Simulation summary

Task: estimate the HSE06 result for Rb2UBr6 (Fm-3m) (+4.5% biaxial strain in the (001) plane).
Answer: maximum atom-resolved spin moment 1.931 Bohr magnetons

Q: What does HSE06 give for tetragonal Fe3MnS4 (P-42m)?
A: The maximum atom-resolved spin moment is 4.082 Bohr magnetons.